Simulation summary

Ti6AlSi (space group P-6m2) by r2SCAN meta-GGA => magnetic moment 0.00 μ_B/atom
ordered Sr3Hf0.125Ti0.875O5 (space group #119) by r²SCANh => magnetic moment 0.00 μ_B/atom
Sr6Cu3N5 (space group #105) by r2SCAN meta-GGA => magnetic moment 0.00 μ_B/atom
La6BO6N3 (space group #63) by r2SCAN meta-GGA => magnetic moment 0.00 μ_B/atom
AgCd2InS4 (space group Pmn21) by r²SCAN+rVV10 => magnetic moment 0.00 μ_B/atom
SrNiTeO6 (space group P312) by r²SCAN+U (remark: the magnetic order is undecided) => magnetic moment 0.00 μ_B/atom
Sc4GaS3 (space group #139) by r2SCAN meta-GGA => magnetic moment 0.00 μ_B/atom
ordered InAs0.875P0.125 (space group #216) by r²SCANh => magnetic moment 0.00 μ_B/atom